When the gas-phase reaction Al(N(CH3)2)I2 → AlHI2 + CH3NCH2 is calculated with transition-state theory on CCSD(T)//PBE0-D3(BJ) with Lindemann falloff (remark: the same calculation in ωB97M-V missed its lab check on main-group rates; the saddle lies below the separated products), the log10(k_uni/s⁻¹) at 300 °C, 100 Pa N2 buffer gas is -1.9.